First-principles data

Hf2N2Se(11-20) surface (space group P63/mmc, #194), 5.4 Å film by DFT-HSE06 => surface energy σ 1.33 J m⁻²
ZrTeS4 (space group P2/m, #10), freestanding sheet, 4 layers by EV93 (remark: doubtful) => hole eff. mass (directional harmonic avg.) 0.194 m_0
Ca3Mg4 (space group P63/m, #176), neutral vacancy on the calcium sublattice, 28-atom cell by AM05 => N(E) within ~0.4 eV of E_F 0.791 states/eV per atom
Pt8Sb(110) surface (space group I4/mmm, #139), 11.9 Å film by DFT-PBEsol => surface energy σ 2.18 J m⁻²
YScO4(010) surface (space group Cm, #8), 3.5 Å film by DFT-r2SCAN => ionization potential (IP) 5.09 eV
Cd2HgSSe2 (space group Cmc21), (110) surface, 12.8 Å film by DFT-HSE06 => computed E_g 1.88 eV
CuNiP (space group F-43m), Zn substituting for Ni, 1 in 8 by DFT-HSE06 => N(E) within ~0.4 eV of E_F 0.424 states/eV per atom
Sc2SbTe (space group R-3m, #166), molybdenum replacing scandium, 1 in 14 by optB86b-vdW => N(E) within ~0.4 eV of E_F 0.575 states/eV per atom